We ran r2SCAN meta-GGA on Cs2Li2Cd2Se3S [C2] and found that its average distance from the Cs site to its 20 nearest neighbors is 4.103 Å.